DFT-HSE06 gives tetragonal Al2Fe4TiW in No. 141 a calculated energy gap of 1.25 eV.